DFT-PBEsol run on ordered Sn0.25Si0.75O2 in C2, #5, (001)-plane biaxial strain: +4.5%, cell clamped out of plane finished: average in-plane stress (tensile positive) = 1.458 GPa
DFT-PBEsol run on Mn2Rh3Sb in P-3m1, #164, +3% (0001) biaxial strain finished: average in-plane stress (tensile positive) = 9.732 GPa
DFT-PBEsol run on AgPtAu6 in I4/mmm, +1.5% biaxial strain in the (110) plane finished: average in-plane stress (tensile positive) = 2.163 GPa
DFT (r2SCAN) run on YbScRh2Te2 in P-4m2, +1% biaxial strain in the (001) plane, other dimensions held finished: average in-plane stress (tensile positive) = 2.255 GPa